At the r²SCAN level, a (010) slab of Nb4B3C2 (space group No. 63) shows a surface energy of 1.57 J/m2.